Fe2NbO9Sr3 (#164) | r2SCAN+U | absorption cross section per unit volume of a small sphere in water from 400 to 700 nm 5.1 μm²/μm³ | absorption cross section per unit volume of a small sphere in water from 700 to 1350 nm 10 μm²/μm³
FO4Sb3 (#9) | r2SCAN shifted to the HSE06 gap | lowest photon energy with direct absorption coefficient α_dir ≥ 1 μm⁻¹ 3.81 eV | calculated onset energy in excess of the band gap Eg 0.16 eV | lowest photon energy with direct absorption coefficient α_dir ≥ 10 μm⁻¹ 4.37 eV | direct absorption coefficient at 589 nm 0.00 per μm | maximum theoretical PV efficiency for a 0.5-micrometer-thick absorber (direct absorption only) 0.2 %
FeTiZr (#74) | r2SCAN | local magnetic moment on Zr -0.43 Bohr magnetons | local magnetic moment on Ti -0.71 Bohr magnetons | local magnetic moment on Fe 2.17 Bohr magnetons
BaGa3Ni (#107) | r2SCAN | plasma frequency ωp 4.82 eV | RMS Fermi velocity 5.70 ×10⁵ m/s | figure of merit ρ0λ 12.9 ×10⁻¹⁶ Ω m² | plasma frequency along the direction where it is lowest 3.96 eV | ħω_p (max) 5.20 eV | product of bulk resistivity and mean free path (ρ0λ) along the optimal axis 10.9 ×10⁻¹⁶ Ω m²
B12LaY (#225) | r2SCAN | lightness (L*) 50 | CIELAB red-green coordinate a* -12 | b* -16 | CIELAB chroma 20
BiO3Rb3 (#198) | r2SCAN shifted to the HSE06 gap | lowest photon energy with direct absorption coefficient α_dir ≥ 10 μm⁻¹ 4.37 eV | direct absorption coefficient at 589 nm 0.00 per μm | maximum theoretical PV efficiency for a 0.5-micrometer-thick absorber (direct absorption only) 0.0 %
Sb3Sn (#25) | r2SCAN+rVV10 | plasma frequency ωp 6.62 eV | RMS Fermi velocity 11.1 ×10⁵ m/s | figure of merit ρ0λ 13.5 ×10⁻¹⁶ Ω m² | plasma frequency along the direction where it is lowest 5.00 eV | ħω_p (max) 8.54 eV | product of bulk resistivity and mean free path (ρ0λ) along the optimal axis 9.39 ×10⁻¹⁶ Ω m²
Sc6Bi3Sb2Te (C2/m) | r2SCAN+rVV10 | Sc 3d partial density of states at the Fermi level per eV per Sc atom 0.40 | Bi 6s partial density of states at the Fermi level per eV per Bi atom 0.001 | Bi 6p partial density of states at the Fermi level per eV per Bi atom 0.076 | Sb 5s partial density of states at the Fermi level per eV per Sb atom 0.001 | Sb 5p partial density of states at the Fermi level per eV per Sb atom 0.065 | Te 5s partial density of states at the Fermi level per eV per Te atom 0.002
Cs3FeSe3 (#64) | r2SCAN+rVV10 | total magnetic moment per atom 0.00 μ_B/atom
Mg6ZnCoO8 (P4/mmm) | r2SCAN+U | mn* parallel to the (001) plane 33 m0
YCuAu (P-6m2) | r2SCAN | interband part of Im ε(ω) at a photon energy of 0.5 eV 73 | interband part of Im ε(ω) at a photon energy of 0.75 eV 59 | interband part of Im ε(ω) at a photon energy of 1 eV 40 | interband part of Im ε(ω) at a photon energy of 1.25 eV 25 | interband part of Im ε(ω) at a photon energy of 1.5 eV 18 | interband part of Im ε(ω) at a photon energy of 2 eV 8.2
Ga2In2Sn (#12) | r2SCAN | energy width ΔE of the hyperbolic window 0.00 eV | average interband contribution to Im(ε) in the 800–2500 nm range 96
CrCsTe3Zn (#11) | HSE06 | calculated smallest direct gap 1.03 eV | calculated band gap with SOC 0.63 eV
Ge2Li7 (#65) | r2SCAN | shear modulus 29.0 GPa | elastic modulus 67.2 GPa | Poisson coefficient 0.16 | crystallographic density Dx 2.38 g cm⁻³ | bulk modulus −V(∂P/∂V) 32.7 GPa | AU 1.9; vs expt.: density = 2.25 g/cm³
LaNi5Sn2 (Immm) | r2SCAN | n(Sn 5s) per atom summed over filled states 1.5 | Sn 5s-band center vs. EF (occupied states) -7.90 eV | n(Sn 5p) per atom summed over filled states 2.9 | Sn 5p-band center vs. EF (occupied states) -3.29 eV
As2Fe3O16 (#1) | HSE06 | calculated smallest direct gap 3.38 eV